Calculated properties

According to RPBE//r2SCAN+rVV10, the etch step (*Si)SiF3 + HF(g) → *SiH + SiF4(g) (HF breaking the last Si-Si back bond; once the site has reacted with 2 F2) on F-terminated Si(100)-(2×1), one F per dimer atom (lateral cell area of 1.18 nm²) (remark: not checked against measurements) has an energy of adsorption before the reaction step (negative if bound) of 0.14 eV, an E_rxn, isolated reactants to isolated products of -2.12 eV, an E(adsorbed products) − E(separated reactants) of -1.89 eV and a product desorption energy of -0.23 eV.

At the HSE06-D3(BJ)//r2SCAN+rVV10 level, the reaction SiH4(g) → SiH3* + H* (dissociative adsorption) at the two atoms of one dimer (bare Ge and bare Ge) on clean Si0.5Ge0.5(001)-(2×1) strained to Si (−2.0%) (2.36 nm² slab cell) (remark: not checked against measurements; one random arrangement of the alloy) shows an energy of adsorption before reaction, with negative values for bound states of -0.42 eV and a reaction energy relative to the separated reactants of -1.60 eV.

According to r2SCAN+rVV10, the reaction O-H* + SiMe3(NMe2) → O-SiMe3* + HNMe2 (first ligand exchange) on α-quartz SiO2(10-10) with 7.6 vicinal silanols per nm² (1.31 nm² slab cell) (remark: not checked against measurements) has an energy of adsorption before reaction, with negative values for bound states of -1.02 eV and an E(separated products, best site found) − E(separated reactants) of -0.88 eV.

According to HSE06-D3(BJ)//r2SCAN+rVV10, the etch step HCl(g) → Cl (on 1 Hf) + H (on 1 O) (HCl splitting its H-Cl bond, starting over Hf and O) on hydroxylated (-111)-oriented monoclinic HfO2 bearing 2.3 terminal hydroxyls and 2.3 bridging hydroxyls (OH) per nm² (lateral cell area of 1.31 nm²) (remark: not checked against measurements) has an energy of adsorption before the reaction step (negative if bound) of -0.60 eV and a reaction energy from the separated reactants to the product of -1.70 eV.